Formula  Space group  Functional  Result
Nb₄Rh  #69  r²SCAN  product of resistivity and electron mean free path along the least favourable axis 12.7 ×10⁻¹⁶ Ω m²
La₃Ge₇  #65  r²SCAN  absorption cross section per unit volume of a small sphere in water from 400 to 700 nm 15 μm²/μm³; absorption cross section per unit volume of a small sphere in water from 700 to 1350 nm 3.9 μm²/μm³
CeNdN₂  #166  r²SCAN  unscreened plasma energy of the conduction electrons 2.44 eV; minimum Drude plasma frequency over polarization directions 1.97 eV; lowest bulk plasmon energy 12.62 eV; fraction of incident sunlight absorbed by an opaque specimen 65 %; visible light transmittance of a 10 nm film 58 %; spectral width of the indefinite-permittivity range 0.00 eV
BaPb₂Te₃  #71  r2SCAN+rVV10  conduction-band density-of-states effective mass 0.81 m0; NC (300 K) 1.8e+19 per cm³; energy distance from the lowest conduction band to the next 0.13 eV; valence-band hole effective mass 0.33 m0; hole density-of-states effective mass 0.56 m0; effective DOS Nv (T = 300 K) 1e+19 per cm³